According to DFT (r2SCAN), SnAg2LaGe (I4mm) has a colour CIELAB (L*) of 76, a colour CIELAB (a*) of -1, a colour CIELAB (b*) of 0.00 and a colour CIELAB (C*) of 1. According to DFT (r2SCAN), SrRhIrB2 (I-4m2) has a colour CIELAB (L*) of 67, a colour CIELAB (a*) of 1, a colour CIELAB (b*) of 2 and a colour CIELAB (C*) of 2.